compound, space group, functional, arithmetic mean of the Voigt and Reuss shear moduli [GPa], Young's modulus (Voigt–Reuss–Hill average) [GPa], C11 [GPa], C12 [GPa], C13 [GPa]
Cd3SeTe2, I-4m2, GGA-PBEsol, 14.39, 38.98, 68.65, 27.06, 38.60